First-principles data

Compound  System  Functional  Remark  Result
Ta_Si at the CoSi₂(111) (Si-terminated)/TaN(0001) (WC-type, N-terminated) coincidence interface  solute coverage 1 atom per 0.86 nm², 7:12 coincidence cell, 10.9° rotation, TaN strained -2.2% and -2.2%  DFT (r2SCAN)  not checked against measurements; an idealized interface, with no sites tried inside the TaN; a lower structure may exist; the clean interface may be only metastable; the conductor would break within itself first; the fracture surfaces are metastable  impurity segregation energy to the cleaved TaN face from substitutional solution in bulk CoSi₂ (negative favours segregation) -1.84 eV
substitution of Si by Cu at the coincidence interface formed by the Si-terminated (111) surface of CoSi₂ and the (0001) surface of Ti  areal solute density 1/0.86 nm⁻², commensurate 7:12 surface cells, θ = 10.9°, ε(Ti) = -2.2%, -2.2%  DFT (r2SCAN)  not checked against measurements; an idealized interface, with no sites tried inside the Ti; the partner has distorted; the host has moments that may be an artifact; the interface was relaxed in a higher electronic state; the conductor would break within itself first  free-surface segregation energy from a substitutional site in bulk CoSi₂ (negative if bound), solute on the CoSi₂ fracture surface -0.26 eV